First-principles data

silicon (100) surface in the 2×1 reconstruction with one hydrogen atom bonded to each dimer atom, Si atom (in C3H7Cl2Si; bonded to C and 2 Cl, and to Si of the surface) of the adsorbed product of the step Si-H* + Si(nPr)Cl3 → Si-Si(nPr)Cl2* + HCl, coverage 0.85 per nm²
functional: r2SCAN on r2SCAN+rVV10 geometries
remark: the product may have lower forms
Bader charge of Si (ground state): 1.96 e
Bader charge of Si (with the core hole, counting its charge): 1.11 e
adsorbate's gain of Bader electrons with the core hole (which overstates the charge transfer): 0.69

methylated amorphous SiO2 (a model of SiOCH), with 2.8 Si-CH3 and 1.4 OH per nm², reaction O-H* + RuCpEt(CO)2 → O-Ru(C5H5)(CO)2* + C2H6 (RuCpEt(CO)2 = dicarbonyl(cyclopentadienyl)(ethyl)ruthenium) at a full inhibitor layer of (dimethylamino)trimethylsilane (bound by SiMe3(NMe2) + H* → SiC3H9* + C2H7N; 0.7 per nm²), 1.45 nm² cell, gas at 10 Pa
functional: transition-state theory on rev-vdW-DF2//r2SCAN+rVV10
remark: not checked against measurements; a higher saddle may lie on the way; an unconfirmed saddle; one patch of a glass that a learned potential made; the slab may have a lower form; with estimated vibrations
log10 of the net rate per site in s⁻¹, ignoring competing reactions (150 °C): -27.4
log10 of the net rate per site in s⁻¹, ignoring competing reactions (250 °C): -22.4
log10 of the net rate per site in s⁻¹, ignoring competing reactions (350 °C): -19.0